Computed values

formula	space group	method	result
AsLa6P2S3	C2/m, #12	r2SCAN+rVV10	interband ε_2 at 3 eV 5.4; interband ε_2 at 5 eV 6.9
As2C2Ti3V	P3m1, #156	r2SCAN meta-GGA	interband ε_2 at 3 eV 15; interband ε_2 at 5 eV 12
Mn2MoTa3	P4/mmm, #123	r2SCAN meta-GGA	interband ε_2 at 3 eV 24; interband ε_2 at 5 eV 17
Ag4Ba3Ca4	Immm, #71	r2SCAN meta-GGA	interband ε_2 at 0.5 eV 74; interband ε_2 at 0.75 eV 45; interband ε_2 at 1 eV 29; interband ε_2 at 1.25 eV 20; interband ε_2 at 1.5 eV 15; interband ε_2 at 2 eV 5.9